According to ωB97M-V/SMD//B3LYP-D4 with 12 explicit outer waters, the aqueous complexation reaction [Cu(H₂O)₆]2+ + C₃H₄N₂ = [Cu(C₃H₄N₂)(H₂O)₅]2+ + H₂O (ligand, in any protonation state: pyrazole) (remark: this method missed its lab check; the method's mean absolute error on like measurements is 1.8 log units) has a common logarithm of the equilibrium binding constant at 25 °C of 4.4 and a standard Gibbs energy of reaction (Δ_rG°) at 25 °C of -25.0 kJ mol⁻¹.

According to DLPNO-CCSD(T)/CBS//B3LYP-D4 plus ωB97M-V/SMD solvation with no outer waters, the complex formation step C₂H₄N₄ + [Ga(H₂O)₆]³⁺ ⇌ [Ga(C₂H₄N₄)(H₂O)₅]³⁺ + H₂O in aqueous medium (ligand, in any protonation state: 3-amino-1,2,4-triazole) (remark: the same calculation in ωB97M-V/SMD missed its lab check; the method's mean absolute error on like measurements is 9.5 log units) has a common logarithm of the equilibrium binding constant at 25 °C of 3.5.

At the r2SCAN-D4/SMD//B3LYP-D4 with 12 explicit outer waters level, the aqueous equilibrium [Zn(H2O)6]²⁺ + C8H4O4²⁻ ⇌ [Zn(C8H4O4)(H2O)5] + H2O (ligand, in any protonation state: phthalate) (remark: the same calculation in ωB97M-V/SMD missed its lab check; the method's mean absolute error on like measurements is 1.9 log units) shows a common logarithm of the equilibrium binding constant at 25 °C of 4.5.

According to ωB97M-V/SMD//B3LYP-D4 with no outer waters, the aqueous complexation reaction [Zn(H₂O)₆]2+ + C₅H₅N = [Zn(C₅H₅N)(H₂O)₅]2+ + H₂O (ligand, in any protonation state: pyridine) (remark: this method missed its lab check; the method's mean absolute error on like measurements is 8.1 log units) has a common logarithm of the equilibrium binding constant at 25 °C of 1.9 and a standard Gibbs energy of reaction (Δ_rG°) at 25 °C of -11.0 kJ mol⁻¹.

According to ωB97M-V/SMD//B3LYP-D4 with no outer waters, the aqueous complexation of [Co(H₂O)₆]³⁺ with the dianion C₄H₄O₆²⁻ yielding [Co(C₄H₄O₆)(H₂O)₄]⁺ plus 2 H₂O (ligand, in any protonation state: L-tartrate) (remark: this method missed its lab check; the method's mean absolute error on like measurements is 8.1 log units) has a common logarithm of the equilibrium binding constant at 25 °C of 27.4 and a standard Gibbs energy of reaction (Δ_rG°) at 25 °C of -156.6 kJ mol⁻¹.

At the ωB97M-V/SMD//B3LYP-D4 with no outer waters level, the ligand exchange [Y(H₂O)₈]³⁺ + F⁻ → [YF(H₂O)₇]²⁺ + H₂O in water (remark: this method missed its lab check; the method's mean absolute error on like measurements is 8.1 log units) shows a common logarithm of the equilibrium binding constant at 25 °C of 18.3 and a standard Gibbs energy of reaction (Δ_rG°) at 25 °C of -104.5 kJ mol⁻¹.

At the ωB97M-V/SMD//B3LYP-D4 with no outer waters level, the complex formation step C₃H₄N₂ + [Ga(C₃H₄N₂)(H₂O)₅]³⁺ ⇌ [Ga(C₃H₄N₂)₂(H₂O)₄]³⁺ + H₂O in aqueous medium (ligand, in any protonation state: imidazole) (remark: this method missed its lab check; the method's mean absolute error on like measurements is 8.1 log units) shows a common logarithm of the equilibrium binding constant at 25 °C of 5.4 and a standard Gibbs energy of reaction (Δ_rG°) at 25 °C of -30.8 kJ mol⁻¹.

At the LC-ωPBE-D3(BJ)/SMD//B3LYP-D4 with no outer waters level, the conversion of aqueous [Cu(H₂O)₆]²⁺ to [Cu(C₇H₆N₂)(OH)(H₂O)₄]⁺ by uptake of C₇H₅N₂⁻ and loss of H₂O (ligand, in any protonation state: benzimidazole) (remark: the same calculation in ωB97M-V/SMD missed its lab check; the method's mean absolute error on like measurements is 8.8 log units) shows a common logarithm of the equilibrium binding constant at 25 °C of 17.9.

At the ωB97M-V/SMD//B3LYP-D4 with no outer waters level, the association of the [Sr(H₂O)₉]²⁺ and C₆H₅O₇³⁻ ions in water to form [Sr(C₆H₅O₇)(H₂O)₅]⁻ with loss of 4 H₂O (ligand, in any protonation state: citrate) (remark: this method missed its lab check; the method's mean absolute error on like measurements is 8.1 log units) shows a common logarithm of the equilibrium binding constant at 25 °C of 12.5 and a standard Gibbs energy of reaction (Δ_rG°) at 25 °C of -71.6 kJ mol⁻¹.

According to PBE0-D3(BJ)/SMD//B3LYP-D4 with 12 explicit outer waters, the conversion of aqueous [Ga(H₃SiO₄)(H₂O)₅]²⁺ to [Ga(H₃SiO₄)₂(H₂O)₄]⁺ by uptake of H₃SiO₄⁻ and loss of H₂O (ligand, in any protonation state: silicate) (remark: the same calculation in ωB97M-V/SMD missed its lab check; the method's mean absolute error on like measurements is 2.2 log units) has a common logarithm of the equilibrium binding constant at 25 °C of 5.0.

According to PBE0-D3(BJ)/SMD//B3LYP-D4 with no outer waters, aqueous ligand substitution ([Cu(CN)(H₂O)₃] + CN⁻ = [Cu(CN)₂(H₂O)₂]⁻ + H₂O) (ligand, in any protonation state: cyanide) (remark: the same calculation in ωB97M-V/SMD missed its lab check; the method's mean absolute error on like measurements is 8.8 log units) has a common logarithm of the equilibrium binding constant at 25 °C of 15.1.

At the LC-ωPBE-D3(BJ)/SMD//B3LYP-D4 with no outer waters level, the aqueous complexation reaction [Fe(H₂O)₆]2+ + C₂H₃N₃ = [Fe(C₂H₃N₃)(H₂O)₅]2+ + H₂O (ligand, in any protonation state: 1,2,4-triazole) (remark: the same calculation in ωB97M-V/SMD missed its lab check; the method's mean absolute error on like measurements is 8.8 log units) shows a common logarithm of the equilibrium binding constant at 25 °C of 2.7.

According to PBE0-D3(BJ)/SMD//B3LYP-D4 with 12 explicit outer waters, the conversion of aqueous [Sc(HO₂)(H₂O)₅]²⁺ to [Sc(HO₂)₂(H₂O)₄]⁺ by uptake of HO₂⁻ and loss of H₂O (ligand, in any protonation state: peroxide) (remark: the same calculation in ωB97M-V/SMD missed its lab check; the method's mean absolute error on like measurements is 2.2 log units) has a common logarithm of the equilibrium binding constant at 25 °C of 6.1.

According to PBE0-D3(BJ)/SMD//B3LYP-D4 with no outer waters, the aqueous equilibrium [MoF5(H2O)]²⁻ + F⁻ ⇌ [MoF6]³⁻ + H2O (remark: the same calculation in ωB97M-V/SMD missed its lab check; the method's mean absolute error on like measurements is 8.8 log units) has a common logarithm of the equilibrium binding constant at 25 °C of 7.7.

At the PBE0-D3(BJ)/SMD//B3LYP-D4 with no outer waters level, the aqueous equilibrium [Ni(H2O)6]²⁺ + C5H7O2⁻ ⇌ [Ni(C5H7O2)(H2O)4]⁺ + 2 H2O (ligand, in any protonation state: acetylacetonate) (remark: the same calculation in ωB97M-V/SMD missed its lab check; the method's mean absolute error on like measurements is 8.8 log units) shows a common logarithm of the equilibrium binding constant at 25 °C of 16.4.

According to ωB97M-V/SMD//B3LYP-D4 with 12 explicit outer waters, the aqueous equilibrium [Au(H2O)2]⁺ + S2O3²⁻ ⇌ [Au(S2O3)(H2O)]⁻ + H2O (ligand, in any protonation state: thiosulfate) (remark: this method missed its lab check; the method's mean absolute error on like measurements is 1.8 log units) has a common logarithm of the equilibrium binding constant at 25 °C of 18.3 and a standard Gibbs energy of reaction (Δ_rG°) at 25 °C of -104.7 kJ mol⁻¹.